{"formula": "Ca3Ce2ZrP6", "sg": "No. 12", "xc": "r²SCAN", "volume [Å³/atom]": 24}
{"formula": "La8AgAl2", "sg": "No. 71", "xc": "r²SCAN", "volume [Å³/atom]": 31}